At the r2SCAN level, a neutral Sc vacancy in wolframite-type ScNbO4 [P2/c] (Sc-rich) shows a defect formation energy of 13.95 eV.
At the PBEsol level, A15 Mo₃Ir(3 1 0) shows a surface energy of 3.21 J/m².
According to G0W0 from r²SCAN (with r²SCAN's spin-orbit coupling added), ordered Mg₀.₅Zn₀.₅Se [I-42d, No. 122] has a calculated lowest direct energy gap at the G0W0 level including spin–orbit interaction of 3.51 eV and a smallest vertical gap minus band gap by single-shot GW including spin-orbit effects of 0.00 eV.
At the r²SCANh level, copper zinc silicon sulfide (Cu₂ZnSiS₄) [Pmn2₁, No. 31] shows a formation enthalpy of -0.73 eV/atom.
At the r2SCAN level, YFeB2 [Pnma] (remark: another defect is cheaper) shows a minimum swap energy ΔE_swap over pairs of unlike atoms of 3.02 eV.
According to evGW0 from r²SCAN, aurous cyanide (AuCN) [P6mm, No. 183] has a lowest direct quasiparticle bandgap at the evGW₀ level of 2.73 eV.
At the r2SCAN level, MgPd₂Si(1 3 0) [Cmcm, No. 63] (remark: on (130), next to Mg and Pd) shows a DFT-r2SCAN energy of side-by-side H₂ dissociation products of -0.20 eV.
According to rev-vdW-DF2, ZrSnTe₄ [Cmc2₁, No. 36] has a net spin moment of 0.00 μB/atom.
At the r²SCAN+rVV10 level, the (001) surface of Sr3Ge2O7 [I4/mmm] shows an IP of 3.84 eV.
According to r2SCAN, GdMg₂Ru(0 4 1) [Cmcm, No. 63] has a surface energy of 1.00 J/m².
At the HSEsol level, Cu₂InAlSe₄ [I-4, No. 82] shows a mean atomic volume of 22.6 Å³/atom.
At the r²SCAN+rVV10 level, BaNd₂ZnO₅ [I4/mcm, No. 140] shows a density of 7.24 g/cm³ and a signed distance to the hull of all other phases (positive above) of -39 meV atom⁻¹.
According to r2SCAN, Na₃SnO₃(NH₂) [P-1, No. 2] has a net spin moment of 0.00 μB/atom.
According to HSE06, In₂SeS₂ [P6₁, No. 169] has a mean atomic volume of 28.3 Å³/atom.
According to r2SCAN, Y₁₅TiO₁₆(O₂)₈ [Cm, No. 8] has a mean atomic volume of 12.7 Å³/atom.
At the RPBE level, ZrTa₂N(0 0 1) [P4/nmm, No. 129] shows a RPBE adsorption energy of CO of -0.722 eV.
According to r2SCAN, Ag₂ZnSiTe₄(1 0 2) [I-42m, No. 121] (remark: on (102), O next to Si, H to Te) has a r²SCAN barrier height ΔE‡ for dissociating adsorbed H₂O of 0.32 eV, a r²SCAN transition state energy for dissociative chemisorption of H₂O of -0.53 eV and a DFT-r2SCAN energy of side-by-side H₂O dissociation products of -1.19 eV.
According to r2SCAN, Pd₅AuIn₃ [P6₃/mcm, No. 193] has a density of 11.64 g/cm³, a signed distance to the hull of all other phases (positive above) of 32 meV atom⁻¹, an atomisation energy per atom of 3.95 eV/atom and a total density of states (TDOS) at E_F of 0.34 per eV per atom.
At the r2SCAN level, Na₃Au₂Sn [Fd-3m, No. 227] shows a density of 6.82 g/cm³, a signed distance to the hull of all other phases (positive above) of 82 meV atom⁻¹, an atomisation energy per atom of 2.50 eV/atom and a total density of states (TDOS) at E_F of 0.51 per eV per atom.
In experiments on CaZn(CO3)2 (R-3), the density is 3.445 g/cm³ (minrecordite, calculated from measured cell, X-ray density). At the r2SCAN level, CaZn(CO₃)₂ [R-3, No. 148] shows a density of 3.50 g/cm³, a signed distance to the hull of all other phases (positive above) of 1 meV atom⁻¹ and an atomisation energy per atom of 5.59 eV/atom.
According to r2SCAN, a N interstitial defect (Nᵢ) in cobalt triphosphide skutterudite (remark: with the framework broken) has a N binding energy (one added atom) of -2.15 eV.
At the r2SCAN level, Mn₅Fe₅Si₆ [Amm2, No. 38] shows a net spin moment of 1.53 μB/atom.
At the r²SCAN+rVV10 level, antiperovskite Tb₃AlC(1 1 0) shows a vacuum work function of 2.41 eV.
At the the study of adsorption in BEEF-vdW (on RPBE's structures) level, Mo₃S₄(10-11) [R-3, No. 148] shows a σ_BEEF-vdW(ΔE_ads(H)) of 0.11 eV, a σ(E_ads) of CO from the BEEF-vdW ensemble of 0.13 eV and a σ_BEEF-vdW(ΔE_ads(H) − ΔE_ads(CO)) of 0.17 eV.
According to the study of a defect in DD-RSH-CAM (on r²SCAN's structures), interstitial Cd in BaSrO2 [R-3m] has a donor level below the CBM (DD-RSH-CAM) of 0.53 eV and a min(E_T − E_V, E_C − E_T) for the deepest defect level in DD-RSH-CAM of 0.53 eV.
According to vdW-DF3-opt2, Ge3TeSe2 [P3m1] has a net spin moment of 0.00 μB/atom.
According to r2SCAN, the (010) surface of ZrVMo [Imma] has a vacuum work function of 3.88 eV.
According to r2SCAN, Ta₄NiAl(0 0 1) [P4/mcc, No. 124] (nonmagnetic calculation) has a surface energy of 2.86 J/m².
At the r²SCAN with spin-orbit coupling level, Rb₂Pb₂O₃ [I2₁3, No. 199] shows a relative weight of the Rashba component in the r2SCAN conduction-band-edge spin texture of 0.00 %, a fraction of the CBM spin texture along a single axis (r2SCAN) of 33 %, a r2SCAN overall share of conduction-band-edge spins along a single axis of 33 % and a valley splitting at the valence band maximum (r2SCAN) of 0.000 meV.
According to r²SCAN+U+rVV10, Hf₄VO₈ [C2/m, No. 12] has a mean atomic volume of 12.6 Å³/atom.
At the the study of doping limits (r²SCAN+rVV10, against HSE06's band edges) level, Mg₂P₂Se₆ [R-3, No. 148] shows an n-type doping limit (E_CBM − E_F) of 0.87 eV and a p-type dopability limit above the valence band edge of 0.19 eV.
At the r2SCAN level, BiScSe [Pnma] shows a formation enthalpy of -1.13 eV/atom.